First-principles data

One impact of a neutral 25 eV Ar atom on F-dosed clean W(110), 14.2 F atoms/nm² (incident along the normal, aimed at a point 0.1 Å from the highest atom, which is F, on a line that passes 0.08 Å from F 1.6 Å above the top and 1.37 Å from W at the top, slab at 0 K, depths below the host's highest atom, negative above it) was studied in r2SCAN molecular dynamics (remark: one trajectory, not a mean), where its depth of the impinging particle after 79.3 fs of simulation time equals -2.72 Å, its depth of the impinging particle after 106.2 fs of simulation time equals -3.17 Å, its depth of the impinging particle after 132.3 fs of simulation time equals -3.67 Å and its depth of the impinging particle after 158.2 fs of simulation time equals -4.18 Å.
One impact of a neutral 25 eV H atom on initially bare Si(100), with buckled dimers (p(2×2)), after adding 13.5 F per nm² (incident along the normal, on a line that passes 0.72 Å from F 1.0 Å above the top and 1.81 Å from Si 0.2 Å below the top, slab at 0 K, depths below the host's highest atom, negative above it) was studied in r2SCAN molecular dynamics (remark: the slab is thin for this impact; one trajectory, not a mean), where its depth of the impinging particle after 44.7 fs of simulation time equals 12.76 Å.
Within r2SCAN molecular dynamics, one impact of a neutral 25 eV H atom on restructured amorphous Si$_{3}$N$_{4}$ with fluorine and NH (incident along the normal, on a line that passes 1.77 Å from H 0.7 Å above the top and 1.30 Å from N at the top, slab at 0 K, depths below the host's highest atom, negative above it) (remark: one trajectory, not a mean; a learned potential made the glass) is found to have a depth of the impinging particle after 5.7 fs of simulation time of 0.79 Å, a depth of the impinging particle after 6.2 fs of simulation time of 0.90 Å, a depth of the impinging particle after 18 fs of simulation time of 2.05 Å, a depth of the impinging particle after 31 fs of simulation time of 2.65 Å, a depth of the impinging particle after 44.4 fs of simulation time of 2.98 Å and a depth of the impinging particle after 58.4 fs of simulation time of 4.43 Å.